According to HSE06, wurtzite-structure Al0.75Sc0.25N with 16.7% of its cation sites occupied by In (zero stress, one Al28Sc12In8N48 special quasirandom structure (SQS), single-domain) (remark: not checked against measurements) has an elastic tensor component C11 of 302 GPa, an elastic tensor component C12 of 138 GPa, an elastic tensor component C13 of 123 GPa, an elastic tensor component C33 of 247 GPa and an elastic tensor component C44 of 91 GPa.
At the r²SCAN+rVV10 level, cation-deficient wurtzite ZnO with 4.17% of cation sites vacant to compensate Hf on 4.17% of cation sites (zero stress, one Zn44Hf2O48 special quasirandom structure (SQS), single-domain) (remark: not checked against measurements) shows an elastic tensor component C11 of 185 GPa, an elastic tensor component C12 of 117 GPa, an elastic tensor component C13 of 103 GPa, an elastic tensor component C33 of 166 GPa and an elastic tensor component C44 of 34 GPa.
At the r2SCAN level, (Li, Ga)-codoped w-ZnO with Li on 8.33% and Ga on 8.33% of cation sites (zero stress, one Zn40Li4Ga4O48 special quasirandom structure (SQS), single-domain) (remark: not checked against measurements) shows an elastic tensor component C11 of 196 GPa, an elastic tensor component C12 of 115 GPa, an elastic tensor component C13 of 97 GPa, an elastic tensor component C33 of 191 GPa and an elastic tensor component C44 of 38 GPa.
At the PBEsol level, Ti-doped polar orthorhombic Hf0.5Zr0.5O2 (Pca2₁) with Ti on 12.5% of cation sites (Hf14Zr14Ti4O64 SQS (one configuration), (111) film, in-plane strain 0% biaxial, single domain, long axis labelled 1, polarization axis labelled 3 with its sense taken from the fluorite parent) (remark: not checked against measurements) shows an elastic tensor component C11 of 293 GPa, an elastic tensor component C22 of 364 GPa, an elastic tensor component C33 of 354 GPa, an elastic tensor component C23 of 109 GPa, an elastic tensor component C13 of 71 GPa and an elastic tensor component C12 of 106 GPa.
According to HSE06, polar orthorhombic (Pca21) ZrO2 with Sc on 12.5% of the cation sites and Nb on 12.5% of the cation sites (zero external stress, one Zr24Sc4Nb4O64 SQS supercell, one domain, index 1 for the long axis and 3 for the polar axis, pointing along P relative to fluorite) (remark: not checked against measurements) has an elastic tensor component C11 of 289 GPa, an elastic tensor component C22 of 381 GPa, an elastic tensor component C33 of 379 GPa, an elastic tensor component C23 of 118 GPa, an elastic tensor component C13 of 71 GPa and an elastic tensor component C12 of 103 GPa.
At the PBEsol level, polar orthorhombic (Pca21) Hf0.5Zr0.5O2 with Mg on 3.12% of the cation sites and compensating vacancies on 1.56% of the O sites ((001) film at +2% biaxial strain, one quasi-random Zr16Hf15MgO63 cell, single domain, axis 1 the long one and 3 along the polarization as counted from fluorite) (remark: not checked against measurements) shows an elastic tensor component C11 of 250 GPa, an elastic tensor component C22 of 347 GPa, an elastic tensor component C33 of 340 GPa, an elastic tensor component C23 of 106 GPa, an elastic tensor component C13 of 74 GPa and an elastic tensor component C12 of 77 GPa.
According to r2SCAN, vacancy-compensated Ca-doped Pca2₁ Hf0.5Zr0.5O2, Ca on 3.12% of cation sites and vacancies on 1.56% of O sites (Zr16Hf15CaO63 SQS (one configuration), (001) film, in-plane strain +1% biaxial, single domain, long axis labelled 1, polarization axis labelled 3 with its sense taken from the fluorite parent) (remark: not checked against measurements) has an elastic tensor component C11 of 301 GPa, an elastic tensor component C22 of 375 GPa, an elastic tensor component C33 of 370 GPa, an elastic tensor component C23 of 118 GPa, an elastic tensor component C13 of 89 GPa and an elastic tensor component C12 of 107 GPa.
At the r²SCAN+rVV10 level, Te-doped polar orthorhombic ZrO2 (Pca2₁) with Te on 12.5% of cation sites (zero external stress, one Zr28Te4O64 SQS supercell, one domain, index 1 for the long axis and 3 for the polar axis, pointing along P relative to fluorite) (remark: not checked against measurements) shows an elastic tensor component C11 of 342 GPa, an elastic tensor component C22 of 333 GPa, an elastic tensor component C33 of 336 GPa, an elastic tensor component C23 of 118 GPa, an elastic tensor component C13 of 109 GPa and an elastic tensor component C12 of 147 GPa.
At the LDA level, polar orthorhombic (Pca21) ZrO2 with Y on 6.25% of the cation sites and Ta on 6.25% of the cation sites (Zr28Y2Ta2O64 SQS (one configuration), (001) film, in-plane strain 0% biaxial, single domain, long axis labelled 1, polarization axis labelled 3 with its sense taken from the fluorite parent) (remark: not checked against measurements) shows an elastic tensor component C11 of 395 GPa, an elastic tensor component C22 of 389 GPa, an elastic tensor component C33 of 367 GPa, an elastic tensor component C23 of 133 GPa, an elastic tensor component C13 of 128 GPa and an elastic tensor component C12 of 164 GPa.
At the PBEsol level, vacancy-compensated La-doped Pca2₁ HfO2, La on 6.25% of cation sites and vacancies on 1.56% of O sites (Hf30La2O63 SQS (one configuration), (001) film, in-plane strain -3% biaxial, single domain, long axis labelled 1, polarization axis labelled 3 with its sense taken from the fluorite parent) (remark: not checked against measurements) shows an elastic tensor component C11 of 421 GPa, an elastic tensor component C22 of 354 GPa, an elastic tensor component C33 of 393 GPa, an elastic tensor component C23 of 157 GPa, an elastic tensor component C13 of 154 GPa and an elastic tensor component C12 of 188 GPa.
At the PBEsol level, vacancy-compensated Gd-doped Pca2₁ HfO2, Gd on 12.5% of cation sites and vacancies on 3.12% of O sites (zero external stress, one Hf28Gd4O62 SQS supercell, one domain, index 1 for the long axis and 3 for the polar axis, pointing along P relative to fluorite) (remark: not checked against measurements) shows an elastic tensor component C11 of 321 GPa, an elastic tensor component C22 of 365 GPa, an elastic tensor component C33 of 368 GPa, an elastic tensor component C23 of 129 GPa, an elastic tensor component C13 of 112 GPa and an elastic tensor component C12 of 142 GPa.
At the r²SCAN+rVV10 level, Si-doped polar orthorhombic HfO2 (Pca2₁) with Si on 6.25% of cation sites (Hf30Si2O64 SQS (one configuration), (111) film, in-plane strain +1% biaxial, single domain, long axis labelled 1, polarization axis labelled 3 with its sense taken from the fluorite parent) (remark: not checked against measurements) shows an elastic tensor component C11 of 249 GPa, an elastic tensor component C22 of 375 GPa, an elastic tensor component C33 of 369 GPa, an elastic tensor component C23 of 126 GPa, an elastic tensor component C13 of 56 GPa and an elastic tensor component C12 of 100 GPa.
According to LDA, polar orthorhombic (Pca21) HfO2 with Mn on 3.12% of the cation sites and compensating vacancies on 1.56% of the O sites (stress-free, one quasi-random Hf31MnO63 cell, single domain, axis 1 the long one and 3 along the polarization as counted from fluorite) (remark: not checked against measurements) has an elastic tensor component C11 of 410 GPa, an elastic tensor component C22 of 399 GPa, an elastic tensor component C33 of 395 GPa, an elastic tensor component C23 of 136 GPa, an elastic tensor component C13 of 132 GPa and an elastic tensor component C12 of 164 GPa.
At the PBEsol level, vacancy-compensated Ba-doped Pca2₁ Hf0.5Zr0.5O2, Ba on 3.12% of cation sites and vacancies on 1.56% of O sites (Zr16Hf15BaO63 SQS (one configuration), (001) film, in-plane strain 0% biaxial, single domain, long axis labelled 1, polarization axis labelled 3 with its sense taken from the fluorite parent) (remark: not checked against measurements) shows an elastic tensor component C11 of 357 GPa, an elastic tensor component C22 of 351 GPa, an elastic tensor component C33 of 353 GPa, an elastic tensor component C23 of 117 GPa, an elastic tensor component C13 of 109 GPa and an elastic tensor component C12 of 137 GPa.
At the PBEsol level, (Zn, Si)-codoped w-AlN with Zn on 8.33% and Si on 8.33% of cation sites ((0001) thin film under +1% biaxial strain, one quasirandom Al40Zn4Si4N48 supercell, monodomain state) (remark: not checked against measurements) shows an elastic tensor component C11 of 351 GPa, an elastic tensor component C12 of 121 GPa, an elastic tensor component C13 of 105 GPa, an elastic tensor component C33 of 324 GPa and an elastic tensor component C44 of 109 GPa.
At the HSE06 level, wurtzite-structure GaN with 45.8% of its cation sites occupied by Sc (zero stress, one Ga26Sc22N48 special quasirandom structure (SQS), single-domain) (remark: not checked against measurements) shows an elastic tensor component C11 of 276 GPa, an elastic tensor component C12 of 141 GPa, an elastic tensor component C13 of 127 GPa, an elastic tensor component C33 of 190 GPa and an elastic tensor component C44 of 81 GPa.
At the r2SCAN level, vacancy-compensated Yb-doped Pca2₁ Hf0.5Zr0.5O2, Yb on 6.25% of cation sites and vacancies on 1.56% of O sites (zero external stress, one Hf15Zr15Yb2O63 SQS supercell, one domain, index 1 for the long axis and 3 for the polar axis, pointing along P relative to fluorite) (remark: not checked against measurements) shows an elastic tensor component C11 of 358 GPa, an elastic tensor component C22 of 387 GPa, an elastic tensor component C33 of 387 GPa, an elastic tensor component C23 of 128 GPa, an elastic tensor component C13 of 109 GPa and an elastic tensor component C12 of 141 GPa.
At the PBEsol level, Ge-doped polar orthorhombic Hf0.5Zr0.5O2 (Pca2₁) with Ge on 6.25% of cation sites (Hf15Zr15Ge2O64 SQS (one configuration), (001) film, in-plane strain -3% biaxial, single domain, long axis labelled 1, polarization axis labelled 3 with its sense taken from the fluorite parent) (remark: not checked against measurements) shows an elastic tensor component C11 of 443 GPa, an elastic tensor component C22 of 369 GPa, an elastic tensor component C33 of 378 GPa, an elastic tensor component C23 of 154 GPa, an elastic tensor component C13 of 136 GPa and an elastic tensor component C12 of 204 GPa.
According to PBEsol, (Ca, Ge)-codoped w-AlN with Ca on 25% and Ge on 25% of cation sites (zero stress, one Al24Ca12Ge12N48 special quasirandom structure (SQS), single-domain) (remark: not checked against measurements) has an elastic tensor component C11 of 242 GPa, an elastic tensor component C12 of 116 GPa, an elastic tensor component C13 of 100 GPa, an elastic tensor component C33 of 233 GPa and an elastic tensor component C44 of 73 GPa.
At the r2SCAN level, wurtzite AlN with Lu on 33.3% of the cation sites ((0001) film at 0% biaxial strain, one quasi-random Al32Lu16N48 cell, single domain) (remark: not checked against measurements) shows an elastic tensor component C11 of 283 GPa, an elastic tensor component C12 of 136 GPa, an elastic tensor component C13 of 125 GPa, an elastic tensor component C33 of 229 GPa and an elastic tensor component C44 of 89 GPa.
At the LDA level, Ti-doped polar orthorhombic Hf0.5Zr0.5O2 (Pca2₁) with Ti on 6.25% of cation sites (Hf15Zr15Ti2O64 SQS (one configuration), (001) film, in-plane strain -2% biaxial, single domain, long axis labelled 1, polarization axis labelled 3 with its sense taken from the fluorite parent) (remark: not checked against measurements) shows an elastic tensor component C11 of 474 GPa, an elastic tensor component C22 of 411 GPa, an elastic tensor component C33 of 421 GPa, an elastic tensor component C23 of 157 GPa, an elastic tensor component C13 of 153 GPa and an elastic tensor component C12 of 214 GPa.
At the PBEsol level, Gd–Si co-doped polar o-phase ZrO2 (Pca2_1) with Gd on 12.5% and Si on 6.25% of cation sites, compensated by vacancies on 3.12% of O sites (zero external stress, one Zr26Gd4Si2O62 SQS supercell, one domain, index 1 for the long axis and 3 for the polar axis, pointing along P relative to fluorite) (remark: not checked against measurements; the polar phase is strongly distorted) shows an elastic tensor component C11 of 279 GPa, an elastic tensor component C22 of 342 GPa, an elastic tensor component C33 of 329 GPa, an elastic tensor component C23 of 116 GPa, an elastic tensor component C13 of 101 GPa and an elastic tensor component C12 of 118 GPa.
At the r2SCAN level, cation-deficient wurtzite Al0.75Sc0.25N with 4.17% of cation sites vacant to compensate Ge on 12.5% of cation sites (zero stress, one Al28Sc12Ge6N48 special quasirandom structure (SQS), single-domain) (remark: not checked against measurements) shows an elastic tensor component C11 of 304 GPa, an elastic tensor component C12 of 132 GPa, an elastic tensor component C13 of 105 GPa, an elastic tensor component C33 of 241 GPa and an elastic tensor component C44 of 95 GPa.
At the r²SCAN+rVV10 level, vacancy-compensated Sr-doped Pca2₁ ZrO2, Sr on 3.12% of cation sites and vacancies on 1.56% of O sites (zero external stress, one Zr31SrO63 SQS supercell, one domain, index 1 for the long axis and 3 for the polar axis, pointing along P relative to fluorite) (remark: not checked against measurements) shows an elastic tensor component C11 of 359 GPa, an elastic tensor component C22 of 362 GPa, an elastic tensor component C33 of 358 GPa, an elastic tensor component C23 of 119 GPa, an elastic tensor component C13 of 109 GPa and an elastic tensor component C12 of 140 GPa.
According to r²SCAN+rVV10, Hf0.5Zr0.5O2, polar orthorhombic phase (Pca21) (Hf16Zr16O64 SQS (one configuration), (111) film, in-plane strain +1% biaxial, single domain, long axis labelled 1, polarization axis labelled 3 with its sense taken from the fluorite parent) (remark: not checked against measurements) has an elastic tensor component C11 of 363 GPa, an elastic tensor component C22 of 396 GPa, an elastic tensor component C33 of 387 GPa, an elastic tensor component C23 of 125 GPa, an elastic tensor component C13 of 102 GPa and an elastic tensor component C12 of 135 GPa.
At the r²SCAN+rVV10 level, wurtzite-structure AlN with 16.7% of its cation sites occupied by Gd ((0001) thin film under 0% biaxial strain, one quasirandom Al40Gd8N48 supercell, monodomain state) (remark: not checked against measurements) shows an elastic tensor component C11 of 312 GPa, an elastic tensor component C12 of 137 GPa, an elastic tensor component C13 of 115 GPa, an elastic tensor component C33 of 302 GPa and an elastic tensor component C44 of 92 GPa.
According to HSE06, columnar-ordered Sc-substituted wurtzite GaN (Sc on 50% of cation sites, filled columns parallel to the c axis) (no external stress, supercell composition Ga24Sc24N48, one polar domain) (remark: not checked against measurements) has an elastic tensor component C11 of 273 GPa, an elastic tensor component C12 of 145 GPa, an elastic tensor component C13 of 127 GPa, an elastic tensor component C33 of 186 GPa and an elastic tensor component C44 of 82 GPa.
According to LDA, vacancy-compensated Al-doped Pca2₁ HfO2, Al on 12.5% of cation sites and vacancies on 3.12% of O sites (Hf28Al4O62 SQS (one configuration), (001) film, in-plane strain -2% biaxial, single domain, long axis labelled 1, polarization axis labelled 3 with its sense taken from the fluorite parent) (remark: not checked against measurements; a more distorted form of the stress-free polar phase is lower) has an elastic tensor component C11 of 360 GPa, an elastic tensor component C22 of 388 GPa, an elastic tensor component C33 of 388 GPa, an elastic tensor component C23 of 133 GPa, an elastic tensor component C13 of 98 GPa and an elastic tensor component C12 of 166 GPa.
At the r²SCAN+rVV10 level, polar orthorhombic (Pca21) HfO2 with Mg on 3.12% of the cation sites and compensating vacancies on 1.56% of the O sites ((001) film at -3% biaxial strain, one quasi-random Hf31MgO63 cell, single domain, axis 1 the long one and 3 along the polarization as counted from fluorite) (remark: not checked against measurements) shows an elastic tensor component C11 of 486 GPa, an elastic tensor component C22 of 413 GPa, an elastic tensor component C33 of 450 GPa, an elastic tensor component C23 of 168 GPa, an elastic tensor component C13 of 154 GPa and an elastic tensor component C12 of 226 GPa.
According to r²SCAN+rVV10, polar orthorhombic (Pca21) ZrO2 with Se on 1.56% of the anion sites (cell and ions relaxed to zero stress, Zr32O63Se cell, single-domain state, 1 along the long axis, 3 along P measured from the fluorite phase) (remark: not checked against measurements) has an elastic tensor component C11 of 363 GPa, an elastic tensor component C22 of 367 GPa, an elastic tensor component C33 of 354 GPa, an elastic tensor component C23 of 123 GPa, an elastic tensor component C13 of 104 GPa and an elastic tensor component C12 of 147 GPa.
At the PBEsol level, wurtzite GaN with B on 6.25% of the cation sites (stress-free, one quasi-random Ga45B3N48 cell, single domain) (remark: not checked against measurements) shows an elastic tensor component C11 of 359 GPa, an elastic tensor component C12 of 130 GPa, an elastic tensor component C13 of 96 GPa, an elastic tensor component C33 of 397 GPa and an elastic tensor component C44 of 97 GPa.
According to PBEsol, layer-ordered wurtzite AlN with B on 16.7% of cation sites, filling one basal plane after the next adjacent one (no external stress, supercell composition Al40B8N48, one polar domain) (remark: not checked against measurements) has an elastic tensor component C11 of 345 GPa, an elastic tensor component C12 of 120 GPa, an elastic tensor component C13 of 110 GPa, an elastic tensor component C33 of 369 GPa and an elastic tensor component C44 of 108 GPa.